HfO2 (amorphous, bare surface), (cyclopentadienyl)tris(dimethylamido)hafnium adsorbed, A = 1.19 nm² per cell by transition-state theory on r²SCAN+rVV10 (remark: crowded by its periodic images; one patch of a glass that a learned potential made) → Arrhenius activation energy of molecular desorption (250 °C) 2.99 eV, log10 of the prefactor of molecular desorption in s⁻¹ (250 °C) 23.8, log10 of the rate constant of molecular desorption in s⁻¹ (150 °C) -11.9, log10 of the rate constant of molecular desorption in s⁻¹ (250 °C) -5.1, log10 of the rate constant of molecular desorption in s⁻¹ (350 °C) -0.4, log10 of the rate constant of molecular desorption in s⁻¹ (450 °C) 2.9
OH-terminated amorphous SiO2 (4.1 OH nm⁻²), MoCl5 adsorbed on a full inhibitor layer of benzoic acid (bound by PhCOOH + OH* → C7H5O2* + H2O; 3.4 per nm²), A = 1.45 nm² per cell by transition-state theory on optB88-vdW//r²SCAN+rVV10 (remark: not checked against measurements; one patch of a glass that a learned potential made; the slab has a lower form; with estimated vibrations) → Arrhenius activation energy of molecular desorption (400 °C) 0.74 eV, log10 of the rate constant of molecular desorption in s⁻¹ (250 °C) 9.4, log10 of the rate constant of molecular desorption in s⁻¹ (400 °C) 11.0, log10 of the rate constant of molecular desorption in s⁻¹ (550 °C) 12.0
bare Ru(10-10) surface, RuO4 adsorbed, A = 0.92 nm² per cell by transition-state theory on optB88-vdW//r²SCAN+rVV10 (remark: not checked against measurements; a bond of the adsorbed molecule is much longer than in the gas; its electronic state is in doubt; r2SCAN+rVV10's magnetism here may be an artefact) → Arrhenius activation energy of molecular desorption (250 °C) 7.06 eV, log10 of the rate constant of molecular desorption in s⁻¹ (150 °C) -66.2, log10 of the rate constant of molecular desorption in s⁻¹ (250 °C) -50.1, log10 of the rate constant of molecular desorption in s⁻¹ (350 °C) -39.2, log10 of the rate constant of molecular desorption in s⁻¹ (450 °C) -31.4